{"compound": "In1 K2 Sb2 Tl1", "space_group": "#8", "method": "DFT (LDA)", "bulk modulus [GPa]": 23}